r²SCAN+rVV10 predicts that NH$_{2}$ on alpha-cristobalite SiO$_{2}$(101) bearing 4.9 surface F per nm² (molecular adsorbate, areal density 0.61 nm⁻²) has a d$_{min}$(N_ads···Si_surf), nonbonded of 3.38 angstrom and a maximum change in N–H bond length upon adsorption of 0.001 angstrom.

r²SCAN+rVV10 predicts that MeNH2 adsorbed on Si(100)-(2×1), with one H on each dimer atom (molecular adsorbate, areal density 0.85 nm⁻²) has a d$_{min}$(N_ads···Si_surf), nonbonded of 3.38 angstrom, a maximum change in C–H bond length upon adsorption of -0.008 angstrom, a maximum change in N–H bond length upon adsorption of 0.001 angstrom and a maximum change in C–N bond length upon adsorption of 0.000 angstrom.